DFT results

[ωB97M(2)//PBE0-D3(BJ)] gas-phase reaction AlBr → Al + Br (remark: not checked against measurements): reaction enthalpy at 298 K = 442.3 kJ mol⁻¹
[optB88-vdW//rev-vdW-DF2] MoO2I* → MoOI* + O* on the Si-terminated Mo3Si(110) surface (remark: this method puts whole depositions too far uphill): reaction energy E_rxn, non-interacting separate adsorbates = 0.22 eV